DFT results

1. hydroxylated monoclinic HfO2(-111), with 2.3 terminal OH and 2.3 bridging OH per nm², bis(ethylcyclopentadienyl)ruthenium adsorbed on a full inhibitor layer of (dimethylamino)trimethylsilane (bound by SiMe3(NMe2) + H* → SiC3H9* + C2H7N; 3.1 per nm²), less one molecule per cell,, 1.31 nm² cell: transition-state theory on HSE06-D3(BJ)//r2SCAN+rVV10 (remark: not checked against measurements; the reference layer relaxed to a lower form; with estimated vibrations) Arrhenius activation energy of molecular desorption (250 °C) 0.69 eV, log10 of the rate constant of molecular desorption in s⁻¹ (150 °C) 10.0, log10 of the rate constant of molecular desorption in s⁻¹ (250 °C) 11.6, log10 of the rate constant of molecular desorption in s⁻¹ (350 °C) 12.7